Computed values

[SevenNet-l3i5+D3(BJ) (machine-learned potential)] La4ScAlLu2O12 (Cm, no. 8): enthalpy of formation = -3.47 eV/atom
[r2SCAN+rVV10] Zr3NbN4 (I4/mmm), neutral Zr vacancy (site 3 of 3), 32-atom cell: DOS within ~0.4 eV of E_F = 0.374 states/eV per atom
[PBEsol] GaAl4P5 (I-4), (100) surface, 17.3 Å film: surface energy γ = 1.54 J/m2
[PBE+D3(BJ)] BiSbSeTe2 (C2/m), sheet, 1 layer: average nearest-neighbor distance = 2.992 Å, z_max − z_min of the atomic positions = 7.217 Å, lattice constant a = 4.208 Å, length of lattice vector b = 7.306 Å